DFT results

* PbS(100) on top of NaI(100): r2SCAN+rVV10 work of separation 0.28 J/m², shortest distance across 3.03 Å, interface dipole 0.07 eV
* Au3Zn/β-Ga2O3(100) stack: r2SCAN with HSE06 band edges (remark: this method failed its lab check) electron barrier 0.59 eV, hole barrier 3.60 eV